1. zirconium-doped, cation-deficient Al0.75Sc0.25N, hexagonal BN-like polymorph with planarity enforced, 6.25% dopant and 2.08% compensating vacancies on cation sites, zero external stress, random alloy modelled by one Al32Sc12Zr3N48 SQS: PBEsol (remark: not checked against measurements) energy above the wurtzite phase 50.7 meV per formula unit
2. layered hexagonal phase of Al0.67Sc0.33N with a gadolinium cation fraction of 8.33%, constrained to stay flat, zero external stress, random alloy modelled by one Al28Sc16Gd4N48 SQS: r²SCAN (remark: not checked against measurements) energy above the wurtzite phase 115.1 meV per formula unit
3. rock salt GaN with Li on 12.5% of the cation sites and Nb on 12.5% of the cation sites, stress-free, one quasi-random Ga36Li6Nb6N48 cell: PBEsol (remark: the same calculation in r2SCAN+rVV10 missed its lab check) energy above the wurtzite phase 362.6 meV per formula unit
4. zinc blende Ga0.75Sc0.25N with B on 2.08% of the cation sites, stress-free, one quasi-random Ga35Sc12BN48 cell: HSE06 on r²SCAN+rVV10 geometries (remark: not checked against measurements) energy above the wurtzite phase 53.5 meV per formula unit
5. Mg:ZnO (layered hexagonal, held planar, 25 cat.% Mg, full dopant columns along [0001]), Zn36Mg12O48 supercell, cell shape and volume relaxed to zero stress: r²SCAN (remark: not checked against measurements) energy above the wurtzite phase 72.9 meV per formula unit
6. cubic rocksalt (B1) Al0.75Sc0.25N with 12.5% boron substitution on the cation sublattice, zero external stress, random alloy modelled by one Al30Sc12B6N48 SQS: r²SCAN+rVV10 (remark: this method missed its lab check) energy above the wurtzite phase 159.3 meV per formula unit
7. cubic rocksalt (B1) AlN with 33.3% ytterbium substitution on the cation sublattice, zero external stress, random alloy modelled by one Al32Yb16N48 SQS: PBEsol (remark: the same calculation in r2SCAN+rVV10 missed its lab check) energy above the wurtzite phase 189.4 meV per formula unit
8. GaN in the NaCl (B1) structure containing 4.17% zinc and 2.08% tantalum on the metal sites, zero external stress, random alloy modelled by one Ga45Zn2TaN48 SQS: HSE06 on r²SCAN+rVV10 geometries (remark: the same calculation in r2SCAN+rVV10 missed its lab check) energy above the wurtzite phase 891.9 meV per formula unit
9. magnesium-substituted zincblende Al0.67Sc0.33N with a cation-site dopant fraction of 12.5% balanced by vacancies at 4.17% of the nitrogen positions, zero external stress, random alloy modelled by one Al26Sc16Mg6N46 SQS: PBEsol (remark: not checked against measurements) energy above the wurtzite phase 126.0 meV per formula unit
10. layered hexagonal phase of Al0.83Sc0.17N with a gallium cation fraction of 50%, constrained to stay flat, zero external stress, random alloy modelled by one Ga24Al16Sc8N48 SQS: HSE06 on r²SCAN+rVV10 geometries (remark: not checked against measurements) energy above the wurtzite phase 287.9 meV per formula unit
11. AlN:Mg,V (16.7 and 8.33 cat%, respectively), layered hexagonal structure with the layers fixed flat, zero external stress, random alloy modelled by one Al36Mg8V4N48 SQS: r²SCAN+rVV10 (remark: not checked against measurements) energy above the wurtzite phase 137.0 meV per formula unit
12. GaN:Ca,Ta (25 and 12.5 cat%, respectively), layered hexagonal structure with the layers fixed flat, zero external stress, random alloy modelled by one Ga30Ca12Ta6N48 SQS: LDA (remark: not checked against measurements) energy above the wurtzite phase 187.0 meV per formula unit
13. rock salt Al0.67Sc0.33N with La on 8.33% of the cation sites, stress-free, one quasi-random Al28Sc16La4N48 cell: HSE06 on r²SCAN+rVV10 geometries (remark: the same calculation in r2SCAN+rVV10 missed its lab check) energy above the wurtzite phase 233.5 meV per formula unit
14. zinc blende Ga0.75Sc0.25N with B on 12.5% of the cation sites, stress-free, one quasi-random Ga30Sc12B6N48 cell: PBEsol (remark: not checked against measurements) energy above the wurtzite phase 33.9 meV per formula unit
15. ZB GaN containing 16.7% magnesium and 8.33% niobium (cation basis), zero external stress, random alloy modelled by one Ga36Mg8Nb4N48 SQS: r²SCAN (remark: not checked against measurements) energy above the wurtzite phase 79.8 meV per formula unit
16. zinc blende GaN with Sc on 16.7% of the cation sites, stress-free, one quasi-random Ga40Sc8N48 cell: PBEsol (remark: not checked against measurements) energy above the wurtzite phase 25.1 meV per formula unit
17. B3-type AlN with B at 8.33% cation-site occupancy, zero external stress, random alloy modelled by one Al44B4N48 SQS: r²SCAN (remark: not checked against measurements) energy above the wurtzite phase 55.3 meV per formula unit
18. zincblende GaN with 6.25% Hf and 2.08% charge-compensating vacancies on the cation sublattice, zero external stress, random alloy modelled by one Ga44Hf3N48 SQS: r²SCAN+rVV10 (remark: not checked against measurements) energy above the wurtzite phase 23.8 meV per formula unit
19. cubic rocksalt (B1) AlN with 41.7% yttrium substitution on the cation sublattice, zero external stress, random alloy modelled by one Al28Y20N48 SQS: PBEsol (remark: the same calculation in r2SCAN+rVV10 missed its lab check) energy above the wurtzite phase 167.1 meV per formula unit
20. zinc blende GaN with Sc on 33.3% of the cation sites, stress-free, one quasi-random Ga32Sc16N48 cell: HSE06 on r²SCAN+rVV10 geometries (remark: not checked against measurements) energy above the wurtzite phase 35.8 meV per formula unit
21. Sc:AlN (layered hexagonal, held planar, 41.7 cat.% Sc, full dopant columns along [0001]), Al28Sc20N48 supercell, cell shape and volume relaxed to zero stress: PBEsol (remark: not checked against measurements) energy above the wurtzite phase 38.3 meV per formula unit
22. germanium-doped, cation-deficient AlN, hexagonal BN-like polymorph with planarity enforced, 18.8% dopant and 6.25% compensating vacancies on cation sites, zero external stress, random alloy modelled by one Al36Ge9N48 SQS: HSE06 on r²SCAN+rVV10 geometries (remark: not checked against measurements) energy above the wurtzite phase 223.4 meV per formula unit
23. B3-type GaN with In at 8.33% cation-site occupancy, zero external stress, random alloy modelled by one Ga44In4N48 SQS: HSE06 on r²SCAN+rVV10 geometries (remark: not checked against measurements) energy above the wurtzite phase 19.2 meV per formula unit
24. planar-constrained layered hexagonal phase of GaN with 4.17% of the cations replaced by Mg and 4.17% of the anions by O, zero external stress, random alloy modelled by one Ga46Mg2N46O2 SQS: LDA (remark: not checked against measurements) energy above the wurtzite phase 442.0 meV per formula unit